Simulation summary

[DFT (r2SCAN)] amorphous indium gallium zinc oxide with an atomic ratio of In:Ga:Zn = 2:3:1, O atom (neighbours Ga at 1.83 Å (which has 4 O), Ga at 1.85 Å (4 O), In at 2.27 Å (6 O); H at 2.21 Å; 2.22 Å from the defect) at interstitial H (charge -1; as H on metal; nearest metals Ga at 1.5 Å, Ga at 2.5 Å, Ga at 2.7 Å, In at 2.9 Å and In at 3.2 Å) (remark: not checked against measurements; a learned potential made the glass; usually not the lowest form at this charge; without the cell's charged background, about 0.2 eV higher per unit of positive charge; with the core hole its sign may differ): initial-state O 1s core-level binding energy shift relative to the O average in the defect-free film = -0.13 eV, O 1s binding energy shift in the initial-state approximation, relative to the same atom without the defect = -0.33 eV